First-principles data

r2SCAN+rVV10 run on B0.933Pd0.067N (space group P63/mmc, #194), random alloy (remark: The cell didn't keep the structure that is given, since its atoms moved up to 1.4 Å from their sites and it was strained by 8%, so its values are those of a distorted form) finished: ΔE_mix = 96.7 meV per atom, interaction parameter of mixing Ω_mix = 3.108 eV per shared site, net spin magnetic moment per atom = 0.03 Bohr magnetons per atom, crystallographic density Dx = 2.74 g/cm3, volume in excess of the Vegard's law prediction = 4.0 %